Simulation summary

BaCoP2O7 (space group P-1), (010) surface, ending in CoO2 over O, from the bulk band edges; r2SCAN+U; CBM depth below vacuum 2.74 eV
BiAuK2(110) slab (space group Cmcm), terminated by K over Bi, from the bulk band edges; HSE06; CBM depth below vacuum 1.58 eV
PbAg2O2(11-1) slab (space group C2/c), terminated by a half layer of Ag over PbO, from the bulk band edges; HSE06; CBM depth below vacuum 2.97 eV
BiSiSe3(10-17) slab (space group R-3), terminated by Se over Se (out of SiSe), Si (out of SiSe), BiSe and Se, from the bulk band edges; HSE06; CBM depth below vacuum 4.19 eV
RhSbP(010) slab (space group P2_1/c), terminated by SbP over Rh, from the bulk band edges; HSE06; CBM depth below vacuum 4.66 eV
AlTl2F5(100) slab (space group Cmcm), terminated by a half layer of Tl over F, from the bulk band edges; HSE06; CBM depth below vacuum 1.72 eV
CdAg2GeS4(001) slab (space group I-42m), terminated by a half layer of Ag over 2 S, from the bulk band edges; HSE06; CBM depth below vacuum 4.07 eV
Hf3GeO8(001) slab (space group I-42m), terminated by 2 O over HfGe, from the bulk band edges; HSE06; CBM depth below vacuum 2.37 eV
Ti3SnO8 (space group P2), (001) surface, ending in 2 O over TiSn, from the bulk band edges; HSE06; CBM depth below vacuum 4.34 eV
LaGaOS2 (space group Pbcm), (111) surface, ending in GaS2 over O, from the bulk band edges; r2SCAN; CBM depth below vacuum 3.60 eV
CoCs3Br5(101) slab (space group I4/mcm), terminated by a half layer of Br over Br and Cs, from the bulk band edges; r2SCAN+U+rVV10; CBM depth below vacuum 3.48 eV
YP5(10-2) slab (space group P2_1/m), terminated by a half layer of P over YP2, from the bulk band edges; HSE06; CBM depth below vacuum 5.31 eV
RhBO3(0001) slab (space group R-3c), terminated by a half layer of Rh over BO3, from the bulk band edges; HSE06; CBM depth below vacuum 3.28 eV
Ca2CuF8 (space group C2/m), (110) surface, ending in F over Ca, from the bulk band edges; HSE06 (remark: The electron affinity lies outside the usual range, so it may be wrong); CBM depth below vacuum 7.34 eV
Ba2UO10P2(01-1) slab (space group P-1), terminated by O over 2 O, from the bulk band edges; HSE06; CBM depth below vacuum 3.49 eV
La2Si3O9(100) slab (space group C2/m), terminated by O over LaO, from the bulk band edges; HSE06; CBM depth below vacuum 0.73 eV
In2O3(010) slab (space group Pbcn), terminated by O over 2 O, from the bulk band edges; r2SCAN; CBM depth below vacuum 5.99 eV; vs expt.: In2O3 (Ia-3): electron affinity = 4.5 eV
K2Co(HPO3)2·2H2O (space group C2/m), (001) surface, ending in H over O, from the bulk band edges; HSE06; CBM depth below vacuum 0.99 eV
CaAsO3(10-1) slab (space group P-1), terminated by As over O, from the bulk band edges; HSE06; CBM depth below vacuum 1.14 eV
Zn3As2O8(011) slab (space group P2_1/c), terminated by O (out of AsO) over Zn, O, As (out of AsO) and O, from the bulk band edges; r2SCAN; CBM depth below vacuum 5.05 eV
SnGeF6(100) slab (space group Fm-3m), terminated by F over SnGeF4, from the bulk band edges; r2SCAN; CBM depth below vacuum 3.95 eV
Tl2CO3 (space group C2/m), (201) surface, ending in Tl over O, from the bulk band edges; r2SCAN+rVV10; CBM depth below vacuum 2.57 eV
C32H28CaO14PbS4(010) slab (space group C2/m), terminated by 2 H over C2S, from the bulk band edges; HSE06; CBM depth below vacuum 2.25 eV
La2CaSe4(101) slab (space group I-42d), terminated by a half layer of La over Se and Ca, from the bulk band edges; HSE06; CBM depth below vacuum 2.03 eV
anti-Ruddlesden–Popper Ca4As2O(101) slab, terminated by CaO over Ca, from the bulk band edges; r2SCAN; CBM depth below vacuum 0.96 eV
Pb9O4Br10(001) slab (space group P4/n), terminated by a half layer of Br over 5 Br, from the bulk band edges; r2SCAN+rVV10; CBM depth below vacuum 3.70 eV
MgSrBaAsP(010) slab (space group Cmc2_1), terminated by Ba over P, from the bulk band edges; r2SCAN+rVV10; CBM depth below vacuum 1.49 eV
alpha-Ge3N4(10-10) slab, terminated by 2 Ge over N, from the bulk band edges; r2SCAN; CBM depth below vacuum 3.79 eV
BeSe(100) slab (space group P4_2/mnm), terminated by Be over Se, from the bulk band edges; HSE06; CBM depth below vacuum 2.79 eV
NiFeTi2Sb2(01-12) slab (space group R3m), terminated by 2 Sb over FeNi, from the bulk band edges; HSE06; CBM depth below vacuum 3.61 eV
SrB4S7(110) slab (space group Pmn2_1), terminated by S over Sr, from the bulk band edges; r2SCAN; CBM depth below vacuum 2.47 eV
In2Se3(10-12) slab (space group P-3m1), terminated by Se over In, from the bulk band edges; r2SCAN+rVV10; CBM depth below vacuum 5.53 eV; vs expt.: In2Se3 (α): electron affinity = 3.6 eV (nanostructure, 57 nm thick nanosheet)